Calculated properties

r2SCAN on r2SCAN+rVV10 geometries predicts that an unsupported (-101) nanosheet comprising 8 cationic layers of m-HfO<sub>2</sub> (P21/c) (H<sub>2</sub>O uptake: 3 per 35 Å² per face) (remark: not checked against measurements; sensitive to the arrangement of H) has an absolute electrostatic potential energy difference between the vacuum regions on either side of the slab of 0.01 eV.

PBEsol on r2SCAN+rVV10 geometries predicts that an unsupported (011) nanosheet comprising 8 cationic layers of m-Hf<sub>0.5</sub>Zr<sub>0.5</sub>O<sub>2</sub> (P21/c) (alternating Hf and Zr planes, 1 NH<sub>3</sub> adsorbed per 38 Å² cell on each surface) (remark: not checked against measurements; sensitive to the arrangement of H) has an absolute electrostatic potential energy difference between the vacuum regions on either side of the slab of 0.04 eV.

HSE06 on r2SCAN+rVV10 geometries gives an unsupported (100) thin film of fluorite-structured CeO<sub>2</sub> (Fm-3m) with 6 cation layers (HCl uptake: 1 per 29 Å² per face) (remark: not checked against measurements; sensitive to the arrangement of H) an absolute electrostatic potential energy difference between the vacuum regions on either side of the slab of 0.00 eV and a Δ(E<sub>vac</sub> − E<sub>VBM</sub>) relative to the bare film (bulk VBM, mean of the two faces) of 0.66 eV.

r2SCAN on r2SCAN+rVV10 geometries predicts that an isolated slab with 8 metal-atom layers built from bulk P42/nmc ZrO<sub>2</sub> in the (112) orientation (Miller indices referred to a 3.6 × 3.6 × 5.2 Å cell, clean surface) (remark: not checked against measurements; it may have no barrier to the lower form; only metastable) has an absolute electrostatic potential energy difference between the vacuum regions on either side of the slab of 0.01 eV.

r2SCAN on r2SCAN+rVV10 geometries gives a free-standing (10-11) film of 6 cation layers cut from hexagonal (P-3m1) La2O3 (indexed on a 3.9 × 3.9 × 6.1 Å cell, 2×1 cell, with 5 H2O taken up on each face per 55 Å² cell) (remark: not checked against measurements; sensitive to the arrangement of H) an absolute electrostatic potential energy difference between the vacuum regions on either side of the slab of 0.01 eV.